r²SCAN run on Co₃NiCu₆ (C2, no. 5) finished: avg. distance from Co to its 12 NNs = 2.500 angstrom, avg. distance from Ni to its 12 NNs = 2.497 angstrom
r²SCAN run on Pt₆Ir₄AlCo (Amm2, no. 38) (remark: not the ground state) finished: avg. distance from Co to its 12 NNs = 2.716 angstrom
GGA-PBEsol run on Mo₂Co₃Rh₃ (Pm, no. 6) finished: avg. distance from Co to its 12 NNs = 2.600 angstrom, avg. distance from Rh to its 12 NNs = 2.616 angstrom
r²SCAN run on CoCuAl₁₂ (Cmmm, no. 65) finished: avg. distance from Co to its 12 NNs = 2.603 angstrom
GGA-PBEsol run on MnCo₂Pd₃Ni₉ (Cm, no. 8) finished: avg. distance from Co to its 12 NNs = 2.499 angstrom, avg. distance from Mn to its 12 NNs = 2.503 angstrom
r²SCAN run on FeCoPt₃Ni₄ (Cm, no. 8) finished: avg. distance from Co to its 12 NNs = 2.600 angstrom, avg. distance from Fe to its 12 NNs = 2.600 angstrom
r²SCAN run on Co₂Ru₄Ge₂Si (Amm2, no. 38) finished: avg. distance from Co to its 12 NNs = 2.691 angstrom
r²SCAN run on Nb4CoRh3 (Fmm2) finished: avg. distance from Co to its 12 NNs = 2.783 angstrom
r²SCAN run on CoCu₃Ni (Cm, no. 8) finished: avg. distance from Co to its 12 NNs = 2.516 angstrom, avg. distance from Cu to its 12 NNs = 2.519 angstrom
r²SCAN run on Rh₂Co₅RuNi₄ (Cm, no. 8) finished: avg. distance from Co to its 12 NNs = 2.536 angstrom, avg. distance from Ru to its 12 NNs = 2.571 angstrom
GGA-PBEsol run on MnCo₂Ru₃ (Amm2, no. 38) finished: avg. distance from Co to its 12 NNs = 2.553 angstrom
r²SCAN run on MnPt4Co3Ni (Imm2) finished: avg. distance from Co to its 12 NNs = 2.633 angstrom
GGA-PBEsol run on Ti2Co3Ir (Pmn21) finished: avg. distance from Co to its 12 NNs = 2.579 angstrom
GGA-PBEsol run on CoNi₃Cu₁₀ (C2, no. 5) finished: avg. distance from Co to its 12 NNs = 2.495 angstrom, avg. distance from Ni to its 12 NNs = 2.493 angstrom
r²SCAN run on Co₃NiCu₄ (Fmm2, no. 42) finished: avg. distance from Co to its 12 NNs = 2.511 angstrom